Calculated properties

Ti2CoPd2Si4 (P-3m1) by HSE -> calculated E_gap 0.00 eV
rhombohedral In3Ga2AsSb4 (R3m), +0.5% biaxial strain in the (0001) plane by r²SCAN -> calculated E_gap 0.00 eV
rhombohedral MgHg3S2Se2 (R3m), +2% biaxial strain in the (0001) plane by PBE0-1/3 -> calculated E_gap 1.61 eV
Mg4HfSiO8 (P3m1) by DD-r2SCANH -> calculated E_gap 7.71 eV
cubic CmPt2 (Fd-3m), at 12 GPa by HSE -> calculated E_gap 0.00 eV
Sr3Mg2Ag2Bi4 (P-3m1) by TASK -> calculated E_gap 0.21 eV
triclinic CsAuS2O8 (P-1) by GGA-PBEsol -> calculated E_gap 1.93 eV
ZrCuAl (Imma), -3% uniaxial strain along [010] by GGA-PBEsol -> calculated E_gap 0.00 eV
orthorhombic Nb8Mo6FeNi (Fmmm), at 12 GPa by r²SCAN -> calculated E_gap 0.00 eV
monoclinic SnAu2SbBi2 (Cm), at 4 GPa by GGA-PBEsol -> calculated E_gap 0.00 eV
Mo5Ir3Ni2 (Cm), at 10 GPa by HSE12s -> calculated E_gap 0.00 eV
gamma-MnS (P63mc), at 1.5 GPa by PBEsol+SOC (remark: not the ground state) -> calculated E_gap 0.00 eV
tetragonal Y2InGa (P4/mmm) by PBEsol+SOC -> calculated E_gap 0.00 eV
orthorhombic osmium(IV) sulfide (OsS2) (Pnnm) by r²SCAN -> calculated E_gap 0.33 eV [experimental value: OsS2 (Pa-3): optical gap = 2.0 eV (298 K)]
Fe6In2SnSb (P-6m2), spins ferromagnetic by EV93 -> calculated E_gap 0.00 eV
Li2UF8 (I4/mmm) by r²SCAN -> calculated E_gap 3.07 eV